1. CaAgCuSi2 (I-4m2), (100) surface, 4.1 Å film: AM05 work function 3.38 eV
2. hexagonal Zn3PdPt2Zr3(10-10) (P-62m), 6.2 Å thick layer: HSE06 (remark: doubtful: it includes the strain energy of another functional's geometry) surface energy 2.11 J/m²